FeGeOSe [Pca2_1, #29]; DFT-r2SCAN; shortest Ge–O distance 1.89 Å; shortest Fe–O distance 1.94 Å; shortest Fe–Se distance 2.49 Å
Pr2H2I3Br [P3m1]; r²SCAN+rVV10; shortest Pr–H distance 2.38 Å; shortest Pr–Br distance 3.05 Å; shortest H–I distance 3.21 Å; shortest Pr–I distance 3.23 Å
CuPtO3 [Cmmm]; DFT-r2SCAN; shortest Cu–O distance 1.88 Å; shortest Pt–O distance 2.00 Å
Na2InPuBr6 [R3, #146]; r²SCAN+rVV10; shortest Pu–Br distance 2.88 Å; shortest Na–Br distance 2.89 Å; shortest In–Br distance 3.17 Å
KMnMo2O8 [P-1, #2]; r²SCAN+U; shortest Mo–O distance 1.72 Å; shortest Mn–O distance 1.90 Å; shortest K–O distance 2.77 Å
CaMgZn2H8 [P-3, #147]; DFT-r2SCAN; shortest Zn–H distance 1.62 Å; shortest Mg–H distance 1.92 Å; shortest Ca–H distance 2.49 Å
V2Ir2GeSi [Pm, #6]; DFT-r2SCAN; shortest V–Ir distance 2.44 Å; shortest Ir–Si distance 2.46 Å; shortest Ir–Ge distance 2.50 Å
C12H24Cl2CuMn2N4O8 [P-1, #2]; r²SCAN+rVV10; shortest N–H distance 1.02 Å; shortest H–C distance 1.09 Å; shortest C–O distance 1.26 Å; shortest N–Cu distance 2.01 Å; shortest Mn–O distance 2.09 Å; shortest Mn–Cl distance 2.36 Å
Ta3W5 [P4/mmm]; DFT-r2SCAN; W–W nearest-neighbor distance 2.73 Å; shortest Ta–W distance 2.78 Å
MgCdSe2 [P3m1]; r²SCAN+rVV10; shortest Cd–Se distance 2.55 Å; shortest Mg–Se distance 2.59 Å
NaW2O5(AsO4) [P212121]; DFT-r2SCAN; shortest As–O distance 1.66 Å; shortest W–O distance 1.71 Å; shortest Na–O distance 2.38 Å
In [R-3m]; DFT-r2SCAN; In–In nearest-neighbor distance 3.33 Å
TlAg3Br2Cl6 [C2/m, #12]; r²SCAN+rVV10; shortest Tl–Cl distance 2.47 Å; shortest Ag–Cl distance 2.51 Å; shortest Ag–Br distance 2.66 Å
VNiGa [P-62m, #189]; DFT-r2SCAN; shortest Ni–Ga distance 2.44 Å; shortest V–Ni distance 2.59 Å
RbFe2Br8 [C2/m]; r²SCAN+U+rVV10; shortest Fe–Br distance 2.32 Å; shortest Rb–Br distance 3.49 Å
Zr4RhCu [Cmmm, #65]; DFT-r2SCAN; shortest Zr–Rh distance 2.84 Å; shortest Zr–Cu distance 2.85 Å